DFT results

[ωB97M-V/SMD//B3LYP-D4] second transition state of water attack on the SiGe model cluster Si(GeH3)(OH)2-GeH3 in aqueous solution (Si–Ge cleavage pathway), 1 further explicit water, in pure water, direct path with no adduct; at this point: H transfer: IAO-derived charge of the silicon center = 1.58 e, charge of the departing Ge atom in the intrinsic atomic orbital basis = -0.38 e
[HSE06] HfSiO4 (I4_1/amd, no. 141), yttrium-aluminum pair (Y_{Hf}–Al_{Si}), charge -1, spin 1/2, about Cs symmetry, nucleus: Hf with 8 O at 2.02 to 2.30 Å, 4.47 Å from the atom with the most spin: Voronoi spin population of the atom = -0.001 electrons, N_d↑ − N_d↓ in the atom's PAW sphere = -0.001 electrons
[LDA on r2SCAN+rVV10 geometries] a shorted capacitor of polar (Pca21) ZrO2 (001) between Ti-ended TiN(111) electrodes, 8 cation planes thick, rock-salt TiN strained to fit the film, abrupt single-domain model, polarization counted from cubic fluorite, with 1/2 O added for each outermost cation at its top interface, polarized toward the top interface (remark: the same calculation in HSE06 missed its lab check): n-type Schottky barrier with polarisation pointing away from the interface = 0.75 eV, n-type Schottky barrier with polarisation pointing towards the interface = 0.30 eV, p-type Schottky barrier with polarisation pointing away from the interface = 3.06 eV, p-type Schottky barrier with polarisation pointing towards the interface = 3.51 eV
[ωB97M-V/C-PCM//B3LYP-D4] In–P bond cleavage in In(OH)2(H2O)-PH2 (a cluster model of InP) by HF in aqueous solution, no explicit water beyond the model, etchant concentration 1 mol·L⁻¹, initial binding of the new group at the metal (remark: this method missed its lab check; the metal has fewer neighbors than in many solids, so may react far more easily than its film; the metal may hold too few waters; ωB97M-V's barriers on metals are below measured ones): log10 of the reaction rate per bond in 1/s from the Eyring equation at 25 °C with 1 M etchant = -8.5
[detailed balance with unit sticking on rev-vdW-DF2] N,N′-dimethylacetamidine on RuAl(110) terminated by both Al and Ru, HMe-amd: N,N'-dimethylacetamidine (remark: this method missed its lab check on binding energies): log10 of the rate constant for desorption in s⁻¹ at 200 °C = -1.3, log10 of the rate constant for desorption in s⁻¹ at 300 °C = 2.4, log10 of the rate constant for desorption in s⁻¹ at 400 °C = 4.9
[RPBE + harmonic transition-state theory on rescaled rev-vdW-DF2 geometries and vibrations] indiffusion of atomic fluorine at the nickel/silicon-terminated NiSi(111) surface, b < a < c convention, F at 1.3 atoms/nm², from its ground-state adsorption site into its ground-state site within 2.15 Å (remark: not checked against measurements; a whole plane shifted sideways, so it may depend on the slab's size; the saddle leads to a state with a displaced host atom): log₁₀ k (T = 200 °C, k in s⁻¹) = -26.2, log₁₀ k (T = 300 °C, k in s⁻¹) = -19.3, log₁₀ k (T = 400 °C, k in s⁻¹) = -14.4
[RPBE on r2SCAN geometries] TiSi2 (Cmcm), Ir migration by the vacancy mechanism, on Si's site, paired with a vacancy of Si, axes a < c < b, rich limits set by the pure elements or spontaneous vacancies, ignoring other compounds (remark: the same calculation in r2SCAN missed its lab check; diffusion in real samples may be far faster): Ti-rich activation energy for diffusion via equilibrium vacancies = 1.38 eV, Si-rich activation energy for diffusion via equilibrium vacancies = 2.07 eV
[DD-RSH-CAM] monoclinic As2Se3 (P2_1/c, no. 14), bismuth-for-selenium substitution, site 4e (2 × As, mean bond length 2.45 Å) (remark: a further charge may be stable; this method missed its lab check): minimum stable charge q_min = -1 e
[PBEsol on r2SCAN geometries] AlRh (Pm-3m, no. 221), cobalt diffusing by the vacancy mechanism, substituting for Al, as a complex with a vacant Al site (remark: the same calculation in r2SCAN missed its lab check): diffusion activation energy at constant vacancy concentration = 2.77 eV
[PBEsol on HSE06 geometries] cubic Y2O3 (Ia-3, no. 206), hafnium-calcium pair (Hf_{Y}–Ca_{Y}), charge +1, spin 1/2, on the Y site with 6 O at a mean 2.28 Å and the Y site with 6 O at a mean 2.28 Å, about C1 symmetry, nucleus: Hf with 6 O at 2.06 to 2.21 Å, part of the defect, 5.6 Å from the atom with the most spin (remark: the isotropic part lacks core polarization): isotropic component of the ¹⁷⁷Hf hyperfine tensor = -0.28 MHz, ¹⁷⁷Hf anisotropic hyperfine parameter b (A∥ = a + 2b) = 0.01 MHz
[harmonic transition-state theory on r2SCAN+rVV10//rev-vdW-DF2] the reaction Rh(acac)3* → Rh(CH3C(O)CHC(CH2)O)(acac)2* + H* on Rh(111) precovered with 23.5 B per nm², 1.57 nm² cell, acac: acetylacetonate (remark: the same calculation in rev-vdW-DF2 missed its lab check on clean surfaces' barriers; the surface itself rearranges; the layer rearranges into a lower form than its reference; the layer has a lower arrangement that the search missed; the search may have missed a lower arrangement of the layer; the slab's lower magnetic state isn't used): base-10 logarithm of the per-site reverse rate constant in s⁻¹ at 300 °C and unit coverages = -20.5
[TASK on r2SCAN geometries] heavily doped InSb (F-43m) with 6.25% substitution of Sb by Te ([Te] = 9.0×10²⁰ cm⁻³), ordered doping with neutral centers, lattice parameters constrained to undoped r2SCAN+rVV10 values, excluding spin-orbit coupling (remark: the same calculation in HSE06 missed its lab check): calculated bandgap shift of the undoped host with the same number of added electrons and a uniform compensating background = -0.018 eV
[r2SCAN with half a core hole] amorphous In-Zn oxide (In:Zn = 2:1), O atom (of a hydroxyl; neighbours Zn at 2.04 Å (which has 4 O), In at 2.21 Å (6 O), In at 2.27 Å (5 O); H at 0.981 Å; 0.98 Å from the defect) at interstitial H (charge +1; as a hydroxyl; nearest metals Zn at 2.4 Å, Zn at 2.5 Å, In at 2.6 Å, In at 2.7 Å and In at 2.9 Å), 1 eV broadening, energy scale calibrated to ZnO's measured peak (remark: not checked against measurements; a learned potential made the glass): O K-edge XAS peak cross-section (1st of 3 peaks) = 1.02 Mb, peak absorption cross section at the oxygen K edge (2nd peak out of 3) = 1.33 Mb, O K-edge XAS peak height (absolute cross section, 3rd of 3 peaks) = 0.38 Mb
[ωB97M(2) with measured sublimation enthalpies] gas–solid reaction MoOCl4(g) + 2 HCOOH(g) → Mo(s) + 2 CO2(g) + 1/2 O2(g) + 4 HCl(g), written per MoOCl4 molecule (remark: the same calculation in ωB97M-V missed its lab check): enthalpy change of the reaction at 298 K = 1.76 eV
[rev-vdW-DF2] bare Ta(110), ordered monolayer of the carboxylic acid C7HF5O2 (R-COOH → RCOO* + ½ H2, R = pentafluorophenyl), 3.72 molecules per nm², 2 per cell (remark: not checked against measurements): work function Φ of the uncoated substrate = 4.99 eV
[PBEsol on HSE06 geometries] o-HfO2 (Pca2_1, no. 29), tantalum-scandium pair (Ta_{Hf}–Sc_{Hf}), charge +1, spin 1/2, about C1 symmetry, nucleus: Sc with 7 O at 2.10 to 2.30 Å, part of the defect, 2.15 Å from the atom with the most spin (remark: not checked against measurements; the electron may be partly the host's own): nuclear quadrupole coupling constant of ⁴⁵Sc = -18.8 MHz
[PBE0-D3(BJ)/SMD//B3LYP-D4] the aqueous cleavage of the Si-Ge bond of SiH-Ge at a corner of a ten-atom cage cut from silicon and capped with H, as on a (111) face, with Si elsewhere (a cluster model of SiGe) by HF, 3 further explicit waters, etchant at 1 mol/L, an alternative to the lowest path found, direct path with no adduct (remark: this method missed its lab check; ωB97M-V's barriers for Ge and SiGe are far above those from measured etch rates): ΔG‡(25 °C, largest rise from reactants or any earlier minimum) = 116.2 kJ mol⁻¹
[r2SCAN+rVV10] cation–anion codoped Pca2₁ Hf0.5Zr0.5O2 (Al on 6.25% of cation sites, F on 3.12% of anion sites), unstressed, disorder represented by a single Hf15Zr15Al2O62F2 quasirandom cell: ECN of Al = 5.9, mean bond length at Al sites = 1.946 Å, ECN of Hf = 6.6, mean bond length at Hf sites = 2.122 Å, ECN of Zr = 6.6, mean bond length at Zr sites = 2.138 Å
[r2SCAN+rVV10 with PBEsol's Born charges and ε∞] Ruddlesden-Popper-type Sr5Hf4O13, stress-free, space group Cmc2_1, ideal Ruddlesden-Popper cell axes a ≤ b, single domain at 0 K and fixed strain (remark: not checked against measurements): smallest eigenvalue of the static dielectric tensor = 20.4, second-largest eigenvalue of the total (electronic + ionic) dielectric tensor = 23.9, largest eigenvalue of the static dielectric tensor = 30.6
[harmonic transition-state theory on RPBE//rev-vdW-DF2] reaction Ru(CH2CHCHCH2)(PhEt)* → Ru(CH2CHCHCH)(PhEt)* + H* on Ru(10-15) precovered with 5.9 CO per nm², 1.69 nm² cell, PhEt: ethylbenzene (remark: an adsorbed state may be short-lived; may be too fast, as any rise to the separated fragments isn't counted): log10 k_fwd (s⁻¹) at 200 °C = 6.4, log10 k_fwd (s⁻¹) at 300 °C = 7.4, log10 k_fwd (s⁻¹) at 400 °C = 8.2
[r2SCAN] fluorite CaF2, oxygen-oxygen pair (O_{F}–O_{F}), charge +1, D2h symmetry, atom: the other of the defect's two O, with 1 O, 4 Ca and 4 F as neighbours: maximum eigenvalue of the atom's 3×3 on-site Hessian block (all other atoms frozen) = 41.6 eV/Å², second-largest eigenvalue of the single-atom Hessian (all other atoms frozen) = 8.55 eV/Å², minimum principal value of the onsite force-constant tensor Φ_ii (all other atoms clamped) = 2.34 eV/Å²
[r2SCAN] Ta4N3 (I4/mmm, no. 139), silver diffusing interstitially, ordered-vacancy NaCl-type structure: silver Bader net charge in the minimum-energy state = -1.03 e, μ(Ag) in the lowest-energy state = 0 μ_B, ground-state relaxation volume = 17.2 Å³, nearest silver-tantalum separation in the lowest-energy state = 2.42 Å, nearest silver-nitrogen separation in the lowest-energy state = 3.06 Å
[HSE06] a Si vacancy near the interface of HfO2/SiO2 on Si0.5Ge0.5(001) strained to Si, 7.4 Å into the Si0.5Ge0.5 from interface 1, the upper (001) face of Si0.5Ge0.5 against SiO2, at a site bonded to 4 Si (remark: one site in one model; the defect moves or rebonds away from this site; its rebonding leaves an atom further out short of a bond; not converged with the cell's size; this method missed its lab check; includes rebonding): mass-weighted distortion ΔQ (+1/-2) = 11.0 amu^½ Å
[r2SCAN+rVV10] layered hexagonal AlN co-doped with 8.33 cat% Zn and 8.33 cat% Hf, held flat, ε_xx = ε_yy = 0% referred to the wurtzite phase's (0001) plane, one SQS realization, Al40Zn4Hf4N48: ECN of Al = 3.5, mean bond length at Al sites = 1.832 Å, ECN of Zn = 3.4, mean bond length at Zn sites = 1.938 Å, ECN of Hf = 4.2, mean bond length at Hf sites = 2.008 Å
[PBEsol] zb-AlN:Be,Zr with Be on 4.17% and Zr on 4.17% of cation sites, unstressed, disorder represented by a single Al44Be2Zr2N48 quasirandom cell (remark: not checked against measurements): a = 4.388 Å
[transition-state theory with Eckart tunneling on PBE0-D3(BJ)//ωB97X-D3(BJ)] the gas-phase protolysis SiBr4 + H2O2 → SiBr3OOH + HBr (remark: the same calculation in ωB97M-V missed its lab check on rates): log10 of the high-pressure-limit rate constant (cm³ molecule⁻¹ s⁻¹) at 100 °C = -26.0, log10 of the high-pressure-limit rate constant (cm³ molecule⁻¹ s⁻¹) at 200 °C = -23.5, log10 of the high-pressure-limit rate constant (cm³ molecule⁻¹ s⁻¹) at 300 °C = -21.7, log10 of the high-pressure-limit rate constant (cm³ molecule⁻¹ s⁻¹) at 400 °C = -20.5
[rev-vdW-DF2] adlayer of CHC on the Al-terminated (10-11) surface of Ni2Al3, cell cross-section 1.21 nm^2 (remark: not checked against measurements; the surface itself rearranges; at best metastable in rev-vdW-DF2): average formation energy per adsorbate with respect to CH4 and H2 gases, 9.1 adsorbates/nm² = 3.58 eV, average formation energy per adsorbate with respect to CH4 and H2 gases, 10.8 adsorbates/nm² = 3.86 eV
[PBEsol on r2SCAN geometries] NbAl3 (I4/mmm), In on Al's site, the lowest of the inequivalent sites (remark: not checked against measurements): solution energy of In relative to bulk In and bulk Al = 0.86 eV
[RPBE//rev-vdW-DF2] reaction NiCp(NO)* → Ni(NO)* + (Cp)* on Ni-terminated δ-Ni2Si(100) (axes b < a < c) precovered with 3.8 Cl per nm², cell cross-section 1.05 nm^2 (remark: the barrier may be too high, as the path starts above the reactants' lowest state; the layer rearranges into a higher form than its reference, and a lower one may exist): apparent activation energy relative to the gas-phase reactant = 0.54 eV, transition-state energy relative to that on the clean surface, both referenced to the gas phase = 0.88 eV
[LAK on r2SCAN geometries] amorphous phase of In-Ga-Zn-O with 1:1:4 cation stoichiometry, Ga atom (bonded to 4 O; 2.90 Å from the defect) at interstitial H (charge -1; as a hydroxyl; nearest metals Ga at 2.5 Å, Zn at 2.6 Å, Zn at 2.6 Å, Zn at 2.9 Å and Ga at 2.9 Å) (remark: such values missed their lab check; a learned potential made the glass; it may ionize in a larger cell; metals trap two of the electrons, and in HSE06 such forms are almost never as stable as charge +1): nuclear quadrupole coupling constant C_Q of ⁷¹Ga = 8.6 MHz
[r2SCAN] amorphous In-Ga-Zn oxide (In:Ga:Zn = 3:2:1), O atom (bonded to 3 In and 1 Zn; 3.16 Å from the defect) at interstitial H (charge -1; as H on metal; nearest metals In at 1.8 Å, Zn at 2.1 Å, Ga at 2.7 Å, Zn at 3.1 Å and Ga at 3.5 Å) (remark: such values missed their lab check; a learned potential made the glass; usually not the lowest form at this charge): C_Q (e²qQ/h) of ¹⁷O = 2.31 MHz, η_Q = 0.67
[r2SCAN+rVV10] parallel bilayer of GaSe-type AlSe with its upper layer shifted 5/12 of the cell's long diagonal from AbbA AbbA stacking, sites lettered from the bottom, anions in capitals, AbbA BccB is at 1/3 (remark: not checked against measurements): total energy relative to the AbbA BccB-stacked bilayer = 6.97 meV per unit cell, van der Waals gap (distance between facing atomic planes) = 3.420 Å, dipole potential step (upper vacuum relative to lower vacuum) = 1.6 mV